Calculated properties

* CsKBeBr4 (P21/m, No. 11): r2SCAN+rVV10 shifted to the HSE06 gap photon energy at which the direct absorption coefficient reaches 1 μm⁻¹ 6.14 eV, computed E_onset − Eg 0.23 eV, photon energy at which the direct absorption coefficient reaches 10 μm⁻¹ 6.84 eV, direct-transition absorption coefficient α(589 nm) 0.00 per μm, η_max of an ideal 0.5 μm thick solar cell (direct transitions only) 0.0 %
* NaAuS (Ccce, No. 68): r2SCAN shifted to the HSE06 gap photon energy at which the direct absorption coefficient reaches 1 μm⁻¹ 3.57 eV, computed E_onset − Eg 0.42 eV, photon energy at which the direct absorption coefficient reaches 10 μm⁻¹ 3.80 eV, direct-transition absorption coefficient α(589 nm) 0.00 per μm, η_max of an ideal 0.5 μm thick solar cell (direct transitions only) 1.1 %